First-principles data

When the tetragonal Ni2B (1 0 1) surface [#140] (film thickness 8.0 Å) is calculated with vdW-DF2 (remark: doubtful: it includes the strain energy of another functional's geometry), the surface energy σ is 1.6 J/m^2. When the orthorhombic Cu2GeSe3 (0 1 0) surface (film thickness 5.9 Å) is calculated with DFT (PBE), the surface energy σ is 0.3 J/m^2. We ran DFT (PBEsol) on the trigonal Mg3STe2 (11-20) surface [#164] (film thickness 4.0 Å) and found that its surface energy σ is 0.4 J/m^2. We ran DFT (PBEsol) on the tetragonal InGa2PSb2 (1 0 0) surface [#119] (film thickness 4.3 Å) and found that its surface energy σ is 0.4 J/m^2. When the (0001) surface of Zr3CN [R-3] (21.1 Å film) is calculated with DFT (PBE) (remark: doubtful: it includes the strain energy of another functional's geometry), the surface energy σ is 2.9 J/m^2. When the CuPt-ordered In0.5Ga0.5As (11-20) surface [#160] (film thickness 8.3 Å) is calculated with MACE-MPA-0 (machine-learned potential), the surface energy σ is 0.4 J/m^2. We ran r2SCAN meta-GGA on the orthorhombic HfO2 (1 0 0) surface [#29] (film thickness 10.5 Å) (remark: doubtful: it includes the strain energy of another functional's geometry) and found that its surface energy σ is 1.6 J/m^2. When the rocksalt ScSb (0 0 1) surface [#225] (film thickness 17.7 Å) is calculated with DFT (PBE), the surface energy σ is 0.5 J/m^2.